Calculated properties

[GGA-PBEsol] CoMoSi in F-43m, Pt replacing Co (Pt_Co), 1 in every 8 substituted: net spin magnetization integrated over the cell = 0.004 μ_B, largest single-site spin moment (m_max) = 0.001 μ_B
[r²SCAN] scheelite-type VYO4 in I4_1/a, neutral Y vacancy (Vac_Y), 24 atoms/cell: net spin magnetization integrated over the cell = 3 μ_B, largest single-site spin moment (m_max) = 0.433 μ_B